Crystal & Symmetry & System & Functional & Result \\
\hline
Sc$_2$RhGa$_8$ & #65 & tantalum atom occupying a scandium lattice site, 1 in 6 & DFT (PBEsol) & ΔE$_{sub}$ 1.92 eV \\
Cs$_2$PtH$_4$(1 0 0) & #136 & 15.2 Å film & hybrid DFT (HSE06) & ionisation energy 4.89 eV \\